DFT results

Au₃In₂Sn (P2₁/m) was studied in r²SCAN, where its electrons per atom (filled shells, Sn 5s) equals 1.7, its band centre from the Fermi level (filled shells, Sn 5s) equals -7.05 eV, its electrons per atom (filled shells, Sn 5p) equals 2.5 and its band centre from the Fermi level (filled shells, Sn 5p) equals -3.57 eV.

Within r2SCAN+U+rVV10, Fe2Cl3F (C2/m) is found to have an electrons per atom (filled shells, Fe 3d) of 6.2, a band centre from the valence band top (filled shells, Fe 3d) of -3.54 eV, an electrons per atom (filled shells, Cl 3p) of 5.6, a band centre from the valence band top (filled shells, Cl 3p) of -2.95 eV, an electrons per atom (filled shells, F 2p) of 5.7 and a band centre from the valence band top (filled shells, F 2p) of -5.14 eV.

GaPt₄Sc₂Si (Amm2) was studied in r²SCAN, where its electrons per atom (filled shells, Ga 4p) equals 2.4, its band centre from the Fermi level (filled shells, Ga 4p) equals -3.89 eV, its electrons per atom (filled shells, Si 3p) equals 2.9 and its band centre from the Fermi level (filled shells, Si 3p) equals -4.66 eV.

Within r2SCAN+rVV10, Au₂Cs₂S₄Sn (Fddd) is found to have an electrons per atom (filled shells, Cs 5p) of 6.0, a band centre from the valence band top (filled shells, Cs 5p) of -7.61 eV, an electrons per atom (filled shells, Au 5d) of 9.6, a band centre from the valence band top (filled shells, Au 5d) of -2.62 eV, an electrons per atom (filled shells, Sn 5s) of 1.2 and a band centre from the valence band top (filled shells, Sn 5s) of -7.91 eV.

Within r²SCAN, Ba₃O₉Sn₂Zr (P-3m1) is found to have an electrons per atom (filled shells, Sn 5p) of 0.9, a band centre from the valence band top (filled shells, Sn 5p) of -3.67 eV, an electrons per atom (filled shells, O 2p) of 5.2 and a band centre from the valence band top (filled shells, O 2p) of -1.67 eV.

Cu₂GaGeLa (P4/nmm) was studied in r²SCAN, where its electrons per atom (filled shells, Ge 4p) equals 3.3 and its band centre from the Fermi level (filled shells, Ge 4p) equals -2.79 eV.

Within r²SCAN, Al₁₂Ga₁₇ (I-43m) is found to have an electrons per atom (filled shells, Ga 4s) of 1.2, a band centre from the Fermi level (filled shells, Ga 4s) of -5.31 eV, an electrons per atom (filled shells, Ga 4p) of 1.9, a band centre from the Fermi level (filled shells, Ga 4p) of -4.27 eV, an electrons per atom (filled shells, Al 3p) of 2.0 and a band centre from the Fermi level (filled shells, Al 3p) of -4.60 eV.

C₂₀H₃₀N₂O₆P₂ (P-1) was studied in r2SCAN+rVV10, where its electrons per atom (filled shells, O 2p) equals 4.8, its band centre from the valence band top (filled shells, O 2p) equals -3.40 eV, its electrons per atom (filled shells, N 2p) equals 3.6 and its band centre from the valence band top (filled shells, N 2p) equals -2.96 eV.

Within r2SCAN+rVV10, C₅H₄Br₁₃Cu₅N (P-1) is found to have an electrons per atom (filled shells, C 2p) of 2.5, a band centre from the valence band top (filled shells, C 2p) of -6.05 eV, an electrons per atom (filled shells, Br 4p) of 5.4 and a band centre from the valence band top (filled shells, Br 4p) of -2.54 eV.

C4H6CaN6O8P2 (P21/c) was studied in r2SCAN+rVV10, where its electrons per atom (filled shells, C 2p) equals 1.7, its band centre from the valence band top (filled shells, C 2p) equals -6.05 eV, its electrons per atom (filled shells, P 3p) equals 1.3, its band centre from the valence band top (filled shells, P 3p) equals -5.55 eV, its electrons per atom (filled shells, O 2p) equals 4.9 and its band centre from the valence band top (filled shells, O 2p) equals -2.23 eV.

Within r²SCAN, Cu₂NiPd₅ (Pbam) is found to have an electrons per atom (filled shells, Ni 3d) of 8.6, a band centre from the Fermi level (filled shells, Ni 3d) of -2.23 eV, an electrons per atom (filled shells, Pd 4d) of 9.4, a band centre from the Fermi level (filled shells, Pd 4d) of -2.66 eV, an electrons per atom (filled shells, Cu 3d) of 9.8 and a band centre from the Fermi level (filled shells, Cu 3d) of -2.14 eV.

Within r²SCAN, Cu₃IrLa₂ (Fmmm) is found to have an electrons per atom (filled shells, Cu 3d) of 9.7 and a band centre from the Fermi level (filled shells, Cu 3d) of -3.18 eV.